Crystal; Space group; System; Functional; Remark; Result
Si; Fd-3m; Si vacancy at the Lomer edge dislocation, Burgers vector 1/2⟨110⟩, line along ⟨110⟩, glide plane (001), core structure: 5/7 ring, one defect per 15.4 Å of line; r2SCAN; "not checked against measurements; the crystal between the cell's cores is strongly sheared"; "(+1/0) transition level above the bulk valence band maximum for the defect in bulk material 0.03 eV; (0/-1) transition level above the bulk valence band maximum for the defect in bulk material 0.56 eV; (-1/-2) transition level above the bulk valence band maximum for the defect in bulk material 0.70 eV"
GaAs; #216; missing gallium atom in the gallium-terminated core of the 30° Shockley partial, Burgers vector 1/6⟨112⟩, line along ⟨110⟩, glide plane (111), core structure: glide set, with its core atoms paired along the line, one defect per 16.0 Å of line; HSE06 on r2SCAN geometries; "not checked against measurements; includes the potential of a charged line, which depends on the cell"; charge transition level ε(+1/-1) at the dislocation core, relative to the bulk VBM 0.65 eV
SiC; #186; C_i at the 90° C-core Shockley partial in the basal plane, 4H polytype, Burgers vector 1/3⟨1-100⟩, line along ⟨11-20⟩, glide plane (0001), core structure: glide set, with the double-period reconstruction, one defect per 12.3 Å of line; HSE06 on r2SCAN geometries; not checked against measurements; (-1/-2) transition level above the bulk valence band maximum for the defect in bulk material 2.69 eV
GaN; P63mc; Mg on Ga's site at the perfect basal screw dislocation, Burgers vector 1/3⟨11-20⟩, line along ⟨11-20⟩, core structure: shuffle set, in the middle of a six-membered ring, one defect per 12.7 Å of line; r2SCAN; not checked against measurements; charge transition level ε(0/-1) at the dislocation core, relative to the bulk VBM 0.31 eV